Simulation summary

- orthorhombic ErRu3Si2 (space group Imma), compare: mixture: RPBE (remark: 4f moments left out) RPBE max. site moment 0.00 μ_B